Within DFT (r2SCAN), SrAs2 (P21/m) is found to have an atomic volume of 26.0 Å^3/atom.

chalcopyrite CdSnAs₂ (+1% uniaxial strain parallel to [110]) was studied in DFT (LDA), where its strain energy equals 0.619 meV per atom and its σ (uniaxial, tension positive) equals 0.729 GPa.

Within mBEEF, MoW3N4 (Amm2) (remark: doubtful: it includes the strain energy of another functional's geometry) is found to have a ΔEf of -0.07 eV atom⁻¹.

Hg1 Se1 Sn1 Te1 (P6̄m2) was studied in optB88-vdW, where its ΔEf equals -0.08 eV atom⁻¹.